Compound, Space group, System, Functional, Remark, Substitution energy [eV]
tetragonal ordered In0.75Ga0.25N, "P-4m2, No. 115", "substitutional Pb impurity at the Ga site (PbGa), substituted fraction x = 1/8", GGA-PBEsol, doubtful, 2.6